| Formula | Space group | Functional | Static permittivity that screens a point charge |
|---|---|---|---|
| sodium lutetium scandium oxide Na$_{4}$Lu$_{3}$ScO$_{8}$ | C2 | r2SCAN meta-GGA | 15.8 |
| lithium osmium hydride Li$_{4}$OsH$_{6}$ | R$\bar{3}$c | r2SCAN meta-GGA | 11.2 |
| sodium yttrium oxide | R$\bar{3}$m | r2SCAN meta-GGA | 13.1 |